Mo4S5Se2Te (space group Cm, monoclinic), using the Zr4Se2TeS5 cell parameters; r2SCAN+SOC; calculated band gap 0.00 eV
MgVIr4Ga2 (space group P4/mmm); r2SCAN+SOC; calculated band gap 0.00 eV